Simulation summary

compound	system	theory	remark	sum of Ge atomic spin populations [electrons]	sum of Hf atomic spin populations [electrons]	sum of O atomic spin populations [electrons]
α-quartz GeO2	hafnium–vacancy defect pair (Hf_Ge–v_O), spin-1/2 center with charge +1 and roughly C1 symmetry	r2SCAN on HSE06 geometries	this charge is never the stable one	0.63	0.00	0.37